formula & space group & method & result \\
\hline
AlInCu2Se4 & I-42m & r2SCAN meta-GGA & per-atom electron population of the occupied Cu(3d) states 9.8; copper 3d band centre (filled states only, valence band top at zero) -1.71 eV; per-atom electron population of the occupied In(5s) states 1.1; indium 5s band centre (filled states only, valence band top at zero) -6.67 eV; per-atom electron population of the occupied In(5p) states 1.5; per-atom electron population of the occupied Al(3p) states 1.6 \\
Ga8Ag3Ca3 & Immm & r2SCAN meta-GGA & per-atom electron population of the occupied Ag(4d) states 9.8; band center ε_4d − EF of occupied Ag states -5.21 eV; per-atom electron population of the occupied Ga(4s) states 1.2; band center ε_4s − EF of occupied Ga states -6.60 eV; per-atom electron population of the occupied Ga(4p) states 2.5; band center ε_4p − EF of occupied Ga states -3.07 eV \\
Zn5CuNi6 & Immm & r2SCAN meta-GGA & per-atom electron population of the occupied Ni(3d) states 9.1; band center ε_3d − EF of occupied Ni states -1.65 eV; per-atom electron population of the occupied Cu(3d) states 9.8; band center ε_3d − EF of occupied Cu states -2.93 eV; per-atom electron population of the occupied Zn(3d) states 10; band center ε_3d − EF of occupied Zn states -7.35 eV \\
IrY4SeS2 & P2/m & r2SCAN meta-GGA & per-atom electron population of the occupied S(3p) states 4.7; band center ε_3p − EF of occupied S states -4.91 eV \\
C6H8ClNO2 & P21/c & r²SCAN+rVV10 & per-atom electron population of the occupied N(2p) states 3.5; nitrogen 2p band centre (filled states only, valence band top at zero) -6.42 eV; per-atom electron population of the occupied Cl(3p) states 5.7; chlorine 3p band centre (filled states only, valence band top at zero) -0.31 eV \\
Sr2Pd4BiAs3 & P-4m2 & r2SCAN meta-GGA & per-atom electron population of the occupied Pd(4d) states 9.4; band center ε_4d − EF of occupied Pd states -3.20 eV; per-atom electron population of the occupied Bi(6s) states 1.8; band center ε_6s − EF of occupied Bi states -11.17 eV; per-atom electron population of the occupied Bi(6p) states 3.3; band center ε_6p − EF of occupied Bi states -3.47 eV \\
C11H11NO3S2 & P-1 & r²SCAN+rVV10 & per-atom electron population of the occupied N(2p) states 1.8; nitrogen 2p band centre (filled states only, valence band top at zero) -8.25 eV; per-atom electron population of the occupied S(3p) states 3.8; sulfur 3p band centre (filled states only, valence band top at zero) -2.83 eV \\
Ir2La4Se & R-3m & r²SCAN+rVV10 & per-atom electron population of the occupied Se(4p) states 4.6; band center ε_4p − EF of occupied Se states -3.57 eV \\
Pd4La3Si2 & C2/m & r2SCAN meta-GGA & per-atom electron population of the occupied La(5d) states 2.0; band center ε_5d − EF of occupied La states -2.34 eV; per-atom electron population of the occupied La(4f) states 0.2; band center ε_4f − EF of occupied La states -1.87 eV; per-atom electron population of the occupied Pd(4d) states 9.3; band center ε_4d − EF of occupied Pd states -3.31 eV \\
BeMgSe2 & Cm & r2SCAN meta-GGA & per-atom electron population of the occupied Se(4p) states 4.9; selenium 4p band centre (filled states only, valence band top at zero) -2.07 eV \\
GaIn2Ca8 & C2/m & r2SCAN meta-GGA & per-atom electron population of the occupied In(5s) states 1.6; band center ε_5s − EF of occupied In states -5.33 eV; per-atom electron population of the occupied In(5p) states 4.0; band center ε_5p − EF of occupied In states -1.20 eV; per-atom electron population of the occupied Ga(4s) states 1.6; band center ε_4s − EF of occupied Ga states -5.87 eV \\
ZrNiZnAl & F-43m & r2SCAN meta-GGA & per-atom electron population of the occupied Al(3p) states 2.8; band center ε_3p − EF of occupied Al states -3.68 eV \\
AgSr2F8 & Immm & r2SCAN meta-GGA & per-atom electron population of the occupied Ag(4d) states 8.9; silver 4d band centre (filled states only, valence band top at zero) -2.89 eV; per-atom electron population of the occupied F(2p) states 5.6; fluorine 2p band centre (filled states only, valence band top at zero) -1.64 eV \\
RhAsSe & P213 & r2SCAN meta-GGA & per-atom electron population of the occupied Rh(4d) states 8.2; rhodium 4d band centre (filled states only, valence band top at zero) -2.49 eV; per-atom electron population of the occupied As(4s) states 1.7; arsenic 4s band centre (filled states only, valence band top at zero) -10.68 eV; per-atom electron population of the occupied As(4p) states 3.2; arsenic 4p band centre (filled states only, valence band top at zero) -3.29 eV \\
La2Si2I & Imma & r²SCAN+rVV10 & per-atom electron population of the occupied La(5d) states 2.2; band center ε_5d − EF of occupied La states -2.81 eV; per-atom electron population of the occupied La(4f) states 0.2; band center ε_4f − EF of occupied La states -2.24 eV; per-atom electron population of the occupied Si(3p) states 2.7; band center ε_3p − EF of occupied Si states -3.08 eV \\
CuKSe3 & C2/c & r²SCAN+rVV10 & per-atom electron population of the occupied K(3p) states 6.0; band center ε_3p − EF of occupied K states -13.96 eV; per-atom electron population of the occupied Cu(3d) states 9.6; band center ε_3d − EF of occupied Cu states -2.82 eV; per-atom electron population of the occupied Se(4p) states 4.5; band center ε_4p − EF of occupied Se states -3.22 eV \\